DFT results

When a H–Mo defect pair (H_i–Mo_W) in tungstenite (WS2) [P63/mmc] (2H polytype, at the measured lattice, charge -1, atom: S with 2 W at 2.39 to 2.41 Å and 1 Mo at 2.41 Å, 2.4 Å from the defect) is calculated with DFT (r2SCAN), the Bader charge of S (ground state) is -0.69 e and the change in the Bader charge of S (from the perfect crystal) is -0.01 e.